{"formula": "TiPtSi", "sg": "F-43m", "xc": "PBEsol", "lowest optical phonon at the zone centre (negative if imaginary) [cm⁻¹]": 258.4, "mean lattice thermal conductivity at 300 K [W/(m K)]": 32.24, "mean lattice thermal conductivity at 300 K with a single isotope of each element [W/(m K)]": 33.80}
{"formula": "Na2RbRhCl6", "sg": "#146", "xc": "HSE06", "lowest optical phonon at the zone centre (negative if imaginary) [cm⁻¹]": 54.70}
{"formula": "SrCaCu2Ga2", "sg": "P-3m1", "xc": "MACE-MPA-0 (machine-learned potential)", "lowest optical phonon at the zone centre (negative if imaginary) [cm⁻¹]": 67.53}
{"formula": "MgCN2", "sg": "#194", "case": "sheared by +1.5% between the [1-100] and [11-20] axes", "xc": "r2SCAN", "lowest optical phonon at the zone centre (negative if imaginary) [cm⁻¹]": 35.17, "mean lattice thermal conductivity at 300 K [W/(m K)]": 22.08, "lattice thermal conductivity across the c axis at 300 K [W/(m K)]": 22.83, "mean lattice thermal conductivity at 300 K with a single isotope of each element [W/(m K)]": 22.78}
{"formula": "Mg2Cu3S4Te", "sg": "R3m", "case": "+1.5% uniaxial strain along [0001]", "xc": "r2SCAN", "lowest optical phonon at the zone centre (negative if imaginary) [cm⁻¹]": 19.43}
{"formula": "Sn2O3", "sg": "#12", "case": "+1% (001) biaxial strain", "xc": "rVV10", "lowest optical phonon at the zone centre (negative if imaginary) [cm⁻¹]": 60.28}
{"formula": "ScHfTi2P2", "sg": "#107", "xc": "PET-MAD-S 1.6 (machine-learned potential)", "lowest optical phonon at the zone centre (negative if imaginary) [cm⁻¹]": 138.0}
{"formula": "KLi2Sb", "sg": "R3m", "xc": "PET-OMat-S+D3(BJ) (machine-learned potential)", "lowest optical phonon at the zone centre (negative if imaginary) [cm⁻¹]": 63.93, "mean lattice thermal conductivity at 300 K [W/(m K)]": 2.566, "lattice thermal conductivity across the c axis at 300 K [W/(m K)]": 3.177, "lattice thermal conductivity along the c axis at 300 K [W/(m K)]": 1.345, "mean lattice thermal conductivity at 300 K with a single isotope of each element [W/(m K)]": 2.579}
{"formula": "Zr2TiNb6", "sg": "#69", "xc": "PET-MAD-S 1.6 (machine-learned potential)", "lowest optical phonon at the zone centre (negative if imaginary) [cm⁻¹]": 70.69}
{"formula": "Sr4Zn", "sg": "#139", "xc": "r2SCAN", "lowest optical phonon at the zone centre (negative if imaginary) [cm⁻¹]": 40.58}
{"formula": "ordered In0.25Al0.75Sb", "sg": "#25", "xc": "r2SCAN", "lowest optical phonon at the zone centre (negative if imaginary) [cm⁻¹]": 48.59, "mean electronic relative permittivity": 11.11, "long-wavelength refractive index (mean over directions)": 3.333}
{"formula": "MnCoNi4", "sg": "#25", "xc": "PET-OMat-S (machine-learned potential)", "lowest optical phonon at the zone centre (negative if imaginary) [cm⁻¹]": 99.43}